Computed values

gaseous MoCp2(OH)2, name: bis(cyclopentadienyl)dihydroxomolybdenum by ωB97M-V//ωB97X-D3(BJ) -> change in the cation's energy on relaxing from the neutral's geometry -0.36 eV
monoclinic gallium oxide, Ga-site Ni (NiGa), charge -1, spin 1, on the Ga site with 6 O at a mean 2.00 Å, about Cs symmetry, nucleus: Ni with 6 O at 2.01 to 2.14 Å, part of the defect and with the most spin by hybrid DFT (HSE06) (remark: transition-metal guests' couplings missed their lab check; much of the isotropic part may be the PAW potential's error; the orbital term is left out, and may be large) -> isotropic ⁶¹Ni hyperfine coupling a 73.2 MHz
diamond cubic silicon, N-O pair (N$_{\mathrm{i}}$–O$_{\mathrm{i}}$), minimum-energy configuration at every charge state by DFT (r2SCAN) -> relaxation volume (charge +1, Fermi level at the valence band top) 13.3 Å³, relaxation volume (charge +1, Fermi level at the conduction band bottom) 10.5 Å³, slope of the formation energy with tensile biaxial strain in the (001) plane (charge +1, Fermi level at the valence band top, minimum over orientations) -196 meV/%, slope of the formation energy with tensile biaxial strain in the (001) plane (charge +1, Fermi level at the valence band top, maximum over orientations) 87 meV/%, slope of the formation energy with tensile strain under uniaxial stress along [110] (charge +1, Fermi level at the valence band top, minimum over orientations) -141 meV/%, slope of the formation energy with tensile strain under uniaxial stress along [110] (charge +1, Fermi level at the valence band top, maximum over orientations) 90 meV/%
Na + Al system (two neutral atoms in free space), lowest state found, impact parameter b = 0, vs. E$_{cm}$ by scalar-relativistic r2SCAN (remark: not checked against measurements) -> distance of closest approach (at 1 eV) 2.076 Å, distance of closest approach (at 3 eV) 1.776 Å, distance of closest approach (at 10 eV) 1.359 Å, distance of closest approach (at 30 eV) 1.046 Å, distance of closest approach (at 100 eV) 0.787 Å, distance of closest approach (at 300 eV) 0.568 Å
gas-phase reaction Si(CH3)3(N(CH3)2) + Si(OH)(OSiH3)3 → Si(CH3)3(OSi(OSiH3)3) + HN(CH3)2, second reactant: a molecular model of a lone silanol; surface modeled: silica by r2SCAN-D4//ωB97X-D3(BJ) (remark: not checked against measurements) -> reaction enthalpy at 298 K -78.0 kJ/mol
SiH$_{3}$(NiPr$_{2}$) on a TiN(111) slab whose next N layer is fully exchanged for O, molecularly adsorbed at 1.08 per nm² by vdW-DF2 (remark: an idealized termination; at best metastable, as a reacted form is lower in r2SCAN+rVV10; a bond of the surface opens) -> shortest bond from adsorbate N to surface Ti 2.23 Å
freestanding HfO$_{2}$ thin film with (111) surfaces and 5 cation layers derived from the cubic P-43m structure, 4 H$_{2}$O adsorbed on each surface per 44 Å² cell by r2SCAN+rVV10 (remark: not checked against measurements; the film left that phase as it relaxed, and what it became depends on the search; some molecules are loosely bound and turn easily; sensitive to the arrangement of H) -> change from the bulk in the spacing between cation layers 1 and 2 (counted from the face with the higher vacuum level) 5.7 %, change from the bulk in the spacing between cation layers 2 and 3 (counted from the face with the higher vacuum level) 6.2 %, change from the bulk in the spacing between cation layers 3 and 4 (counted from the face with the higher vacuum level) 6.5 %, change from the bulk in the spacing between cation layers 4 and 5 (counted from the face with the higher vacuum level) 6.5 %
1,2,4-triazole adsorbed on diamond(100)-(2×1), with one H on each dimer atom, molecularly adsorbed at 0.99 per nm² by HSE06-D3//r2SCAN+rVV10 (remark: not checked against measurements) -> adsorption energy (negative if bound) -0.33 eV
the gas-phase dissociative electron attachment e⁻ + CFBrI → CBrI⁻ + F by B2GP-PLYP-D3(BJ)//ωB97X-D3(BJ) (remark: not checked against measurements) -> thermochemical threshold energy at 0 K 2.17 eV
gaseous ReOCl2, name: dichlorooxorhenium by ωB97M-V without VV10//ωB97X-D3(BJ) (remark: not checked against measurements) -> mean static electronic polarizability 10.5 Å³
the reaction SiH3Cl* → SiH3* + Cl* on Ni/Si-terminated NiSi(010) (axes b < a < c) by RPBE//rev-vdW-DF2 (remark: not checked against measurements; a pose with a barely broken bond is lower) -> reaction energy (each species adsorbed separately) -0.48 eV
Cr + Fe system (two neutral atoms in free space), interaction energy as a fraction of the bare internuclear repulsion, lowest state identified by scalar-relativistic r2SCAN (remark: not checked against measurements) -> screening function (1.1 Å apart) 0.00351, screening function (1.2 Å apart) 0.00199, screening function (1.3 Å apart) 0.00107, screening function (1.4 Å apart) 0.000548, screening function (1.5 Å apart) 0.000292, screening function (1.6 Å apart) 0.000197
gaseous GaMe2(NEt2)⁻, doublet, anion of: (diethylamido)dimethylgallium by ωB97X-D3(BJ) (remark: the ion is at best metastable) -> Ga-C distance (center to ligand) 2.029 Å, Ga-N distance 1.934 Å, C-Ga-C angle 113 degrees, C-Ga-N angle 107 degrees
amorphous Al$_{2}$O$_{3}$ with 7.2 OH/nm², WCl5 adsorbed on a full inhibitor layer of aniline (bound by aniline + OH* → C6H6N* + H2O; 4.5 per nm²), less one molecule per cell,, surface cell area 1.11 nm² by r2SCAN+rVV10 (remark: not checked against measurements; one patch of a glass that a learned potential made; the slab has a lower form) -> molecular adsorption energy (negative if bound) -0.68 eV
ordered Ga$_{0.125}$Al$_{0.875}$N (No. 8), N-site C (CN), ordered alloy, Wyckoff position 2a, neighbors: 3 Al + 1 Ga, mean distance 1.91 Å by DD-RSH-CAM (remark: this charge state isn't settled) -> distance from the C atom to its nearest neighbour, Al (charge 0) 1.94 Å, displacement of the C atom from the lattice site (charge 0) 0.05 Å, distance from the C atom to its nearest neighbour, Al (charge -1) 1.90 Å, displacement of the C atom from the lattice site (charge -1) 0.02 Å
reaction Ru(chd)(CO)* → Ru(chd)* + CO* on Ru/Si-terminated CsCl-type RuSi(110), chd: 1,3-cyclohexadiene by harmonic transition-state theory on rev-vdW-DF2 (remark: this method missed its lab check on barriers) -> log10 of the forward rate constant in s⁻¹ (200 °C) 6.1, log10 of the forward rate constant in s⁻¹ (300 °C) 7.3, log10 of the forward rate constant in s⁻¹ (400 °C) 8.1, log10 of the backward rate constant in s⁻¹ (300 °C, per site at unit coverages) 8.1
P21/c monoclinic phase of ZrO$_{2}$ with Gd dopants at 12.5% of cation sites and charge-neutralizing O vacancies at 3.12% of sites, Zr$_{28}$Gd$_{4}$O$_{62}$ SQS supercell, one configuration, matched to the polar phase's (111) plane at +2% biaxial strain, own lowest-energy orientation by r2SCAN+rVV10 -> density 6.195 g/cm³, effective polar phonon frequency 327 cm-1
wurtzite beryllium oxide, F at an interstitial site (F$_{\mathrm{i}}$), direction-averaged, q = -1, n$_{def}$ = 1e20 cm⁻³, carrier-phonon scattering not included by r2SCAN + T-matrix and Boltzmann transport (remark: this method missed its lab check on dopants that give free carriers; the defect's scattering is probably a little low) -> lattice thermal conductivity at 300 K (with only the defect's force-constant change, as if it had no mass) 143 W/(m K)
α-cristobalite SiO$_{2}$(101) surface with a single-silanol density of 4.9 nm⁻², reaction O-Hf(NEtMe)3* + H2O2 → O-Hf(NEtMe)2(OOH)* + HNEtMe (co-reactant's ligand exchange; following O-H* + Hf(NEtMe)4 → O-Hf(NEtMe)3* + HNEtMe; the grafted Hf is bonded to one O and one OH of the surface), 1.63 nm² supercell by HSE06-D3(BJ)//r2SCAN+rVV10 (remark: r2SCAN+rVV10 missed its lab check on barriers; a barrierless path may exist) -> activation barrier (from the adsorbed state) 0.23 eV, transition-state energy (relative to the separated reactants) -0.52 eV, reverse barrier (from the adsorbed products) 0.64 eV, overall barrier (largest rise from any state to a later one, desorption included) 0.61 eV
vapor-phase CuF(NH$_{2}$) splitting into neutral CuF and NH$_{2}$ fragments by B2GP-PLYP-D3(BJ)//ωB97X-D3(BJ) (remark: not checked against measurements; the double hybrid and the other functionals disagree) -> bond dissociation energy at 0 K 1.83 eV
SiO$_{2}$ (amorphous, Si:OH = 6:1, model formula Si$_{36}$O$_{75}$H$_{6}$), one NH3 molecule, single-cell bottleneck in a ring containing 11 silicon and 11 oxygen atoms, center-to-nearest-atom distance 2.04 Å in the pristine glass, closest approach 2.18 Å between H and O by r2SCAN+rVV10 (remark: the glass is a bond-switching model; one of the path's saddles is unconfirmed, so the barrier may be too low; a lower path may be missing) -> length of the hop over the barrier 2.6 Å, largest net move of an atom of the glass in the hop over the barrier 1.5 Å, barrier of that single hop from its shallower side (at coarser settings) 0.18 eV, barrier of that single hop from its deeper side (at coarser settings) 0.25 eV
3C-SiC:Ge (F-43m, [Ge] = 3.0×10²¹ cm⁻³, 6.25% of C sites), periodic charge-neutral doping, pristine r2SCAN lattice constants, SOC not included by TASK on r2SCAN geometries (remark: not checked against measurements) -> band velocity relative to the undoped band's (corrected for the array's band folding, conduction band, at the level that one electron per dopant would reach) 1, spectral weight kept by the unfolded band (conduction band, at the level that one electron per dopant would reach) 87 %, share of the band on Ge (conduction band, at the level that one electron per dopant would reach) 5.2 %, share of the band on the replaced atom before doping (conduction band, at the level that one electron per dopant would reach) 1.6 %
the reaction TiI* + H* → Ti* + HI* on Si-terminated TiSi(210) (axes b < c < a) by optB88-vdW//rev-vdW-DF2 (remark: this method puts whole depositions too far uphill) -> reaction energy (each species adsorbed separately) 2.19 eV
the reaction CCHCHC* + O* → CCHCC* + OH* on Mo(110) by rev-vdW-DF2 -> C-H distance in the transition state (breaking bond) 1.56 Å, H-O distance in the transition state (forming bond) 1.26 Å, magnitude of the transition state's imaginary frequency (rigid slab) 1565 cm-1, net Bader charge on the adsorbate in the transition state -2.73 e, zero-point correction to the forward barrier -0.16 eV
elementary step MoBr$_{2}$* → MoBr* + Br* on the Si termination of tetragonal MoSi$_{2}$(112) at 12.1 nm⁻² O precoverage, supercell area of 1.24 nm² by harmonic transition-state theory on RPBE//rev-vdW-DF2 (remark: the surface itself rearranges; a bond is so stretched that an adsorbate may be little more than its pieces; the layer has a lower arrangement that the search missed; the saddle has no imaginary mode on a rigid slab; may include a further rebuilding of the surface) -> log10 of the forward rate constant in s⁻¹ (200 °C) 2.9, log10 of the forward rate constant in s⁻¹ (300 °C) 4.6, log10 of the forward rate constant in s⁻¹ (400 °C) 5.7
dissociation of an isolated HfHCl$_{3}$ molecule into HfHCl$_{2}$ and Cl⁻ upon capture of a free electron by CCSD(T)//ωB97X-D3(BJ) (remark: not checked against measurements) -> thermochemical threshold energy at 0 K 1.86 eV
gas-phase reaction Ru(nacnac)2 → Ru(nacnac) + nacnac, nacnac: N,N'-dimethyl-2,4-pentanediiminato by a collision-limit estimate on ωB97M-V//PBE0-D3(BJ) (remark: not checked against measurements; a ground state's spin is unsure) -> log10 of an upper bound on the high-pressure rate constant in s⁻¹ (200 °C) -22.4, log10 of an upper bound on the high-pressure rate constant in s⁻¹ (300 °C) -14.6, log10 of an upper bound on the high-pressure rate constant in s⁻¹ (400 °C) -9.1
first intermediate in the aqueous cleavage of the W-O bond of WO2(OH)-OWO2OH (a cluster model of WO3) by HF2⁻ with NH4⁺, 3 further explicit waters, etchant at 1 mol/L, its parts already together, a path on which the metal first binds the new group; at this point: with the bond whole and a new group other than water on the metal by B3LYP-D4/C-PCM -> W-O distance (bond to the leaving group) 1.975 Å, W-F distance (new bond) 2.134 Å, angle between the new bond and the bond to the leaving group 82 degrees
O dangling bond (backed by one Si) with Cl in place of the O near the interface of SiO2 on Si(001), 4.0 angstroms inside the SiO$_{2}$ (amorphous) from interface 1 by DFT (r2SCAN) (remark: one site in one model; shallow levels aren't counted) -> stable charge across the gap of Si 0.00 e
gas-phase reaction Ir(acac)3 → Ir(acac)2 + acac, acac: acetylacetonato by a collision-limit estimate on r2SCAN-D4//PBE0-D3(BJ) (remark: not checked against measurements) -> log10 of an upper bound on the high-pressure rate constant in s⁻¹ (200 °C) -12.6, log10 of an upper bound on the high-pressure rate constant in s⁻¹ (300 °C) -6.4, log10 of an upper bound on the high-pressure rate constant in s⁻¹ (400 °C) -2.2
interstitially incorporated H$_{2}$ molecule in amorphous indium-zinc oxide (In:Zn molar ratio of 1:2), mean of sites neighboring voids, ε$_{F}$ at the CBM, chemical potential set by H$_{2}$ gas by HSE06 (relaxed in HSE06) (remark: a learned potential made the glass; not checked against measurements) -> formation energy (charge 0, where H2 stays whole) 0.38 eV
gaseous SiMe(iBu), name: isobutyl(methyl)silicon by ωB97M-V//ωB97X-D3(BJ) (remark: not checked against measurements) -> adiabatic electron affinity 0.41 eV